First-principles data

According to r2SCAN+rVV10, a tetragonal-phase (P4mm) BaTiO3 (001) capacitor with a SrO-ended SrRuO3(001) lower electrode and an Ir(001) upper electrode, shorted (17 cation planes thick, ending in TiO2, cubic perovskite SrRuO3 and fcc Ir strained to fit the film, abrupt single-domain model, polarized away from the top interface, reached by spontaneous reversal from the opposite polarity, at the interface that the polarization points toward) (remark: not checked against measurements) has an areal number density of film Ti to electrode O contacts of 6.4 per nm², a d_min(Ti_film–O_electrode) of 1.82 angstrom, a mean separation of film Ti and electrode O atoms in contact across the interface of 1.82 angstrom, an areal number density of film O to electrode Sr contacts of 25.4 per nm², a d_min(O_film–Sr_electrode) of 2.83 angstrom and a mean separation of film O and electrode Sr atoms in contact across the interface of 2.83 angstrom.